compound; space group; case; method; remark; γ_surf [J m-2]
(1 0 0)-oriented NiRuSrSi2 surface; I-4m2; d_slab = 4.0 Å; r2SCAN; -; 1.6
(1 1 0)-oriented Al2ZnNi3 surface; P4/mmm; d_slab = 6.1 Å; HISS; doubtful: it includes the strain energy of another functional's geometry; 1.8
(1 0 0)-oriented ordered Sc0.25In0.5Al0.25N surface; I-4; d_slab = 4.8 Å; PET-OMat-S (machine-learned potential); -; 1.9
(11-20)-oriented Zn2CdS2Te surface; P3m1; d_slab = 8.1 Å; SG4; doubtful: it includes the strain energy of another functional's geometry; 0.3
(10-10)-oriented CaSr2O3 surface; P-3m1; d_slab = 12.3 Å; r2SCAN; -; 1.7
BaMgPtGe2; I-4m2; (100) surface, 8.8 Å film; SG4; doubtful: it includes the strain energy of another functional's geometry; 0.9
(1 0 1)-oriented RhSc5Mg4 surface; P4/mmm; d_slab = 9.6 Å; PET-OMAD-S (machine-learned potential); -; 1.2
(0 1 0)-oriented ordered Hf0.5Zr0.5O2 surface; Pc; d_slab = 15.1 Å; PBEsol; -; 1.9
(11-20)-oriented In2AgAuNi surface; P3m1; d_slab = 4.4 Å; MACE-MPA-0 (machine-learned potential); -; 0.7
(1 0 0)-oriented Be2RaP2 surface; I4/mmm; d_slab = 11.3 Å; PET-MAD-S 1.6 (machine-learned potential); -; 0.7
(1 0 1)-oriented AgPdZr4 surface; P4/mmm; d_slab = 12.6 Å; r2SCAN; -; 2.0
(11-20)-oriented CoRu2Mo surface; P-6m2; d_slab = 4.0 Å; PBEsol; -; 3.0